{"formula": "Nb₂V₂Mo₃", "sg": "C2/m", "xc": "r²SCAN", "width of hyperbolic range [eV]": 0.00, "mean interband ε2 from 800 to 2500 nm": 59}
{"formula": "BaRh₂InGa", "sg": "P4/nmm", "xc": "r²SCAN", "width of hyperbolic range [eV]": 0.00, "mean interband ε2 from 800 to 2500 nm": 40}
{"formula": "La₃Ni₂Rh₂Si₄", "sg": "Immm", "xc": "r²SCAN", "width of hyperbolic range [eV]": 0.00, "mean interband ε2 from 800 to 2500 nm": 39}
{"formula": "Zr7Rh3", "sg": "P63mc", "xc": "r²SCAN", "width of hyperbolic range [eV]": 0.00, "mean interband ε2 from 800 to 2500 nm": 57}
{"formula": "RhPd₆Cu", "sg": "P4/mmm", "xc": "r²SCAN", "width of hyperbolic range [eV]": 0.00, "mean interband ε2 from 800 to 2500 nm": 68}
{"formula": "Au₅Si₂Bi₂", "sg": "P-1", "xc": "r²SCAN", "width of hyperbolic range [eV]": 0.00, "mean interband ε2 from 800 to 2500 nm": 45}
{"formula": "Pd₅Pt₄", "sg": "I4/mmm", "xc": "r²SCAN", "width of hyperbolic range [eV]": 0.00, "mean interband ε2 from 800 to 2500 nm": 38}
{"formula": "La₂RuZn₂", "sg": "C2/m", "xc": "r²SCAN", "width of hyperbolic range [eV]": 0.00, "mean interband ε2 from 800 to 2500 nm": 42}